Compound  Case  Theory  Z*(In), mean [e]  Z*(Zr), mean [e]  Z*(O), mean [e]
indium-doped ZrO2, monoclinic P21/c polymorph, 6.25% cation-site substitution, 1.56% of O sites vacant as compensation  on a (111) polar-phase template at +2% epitaxial strain, in its own energetically favored orientation, one Zr30In2O63 quasirandom configuration  r2SCAN+rVV10  3.57  5.29  -2.63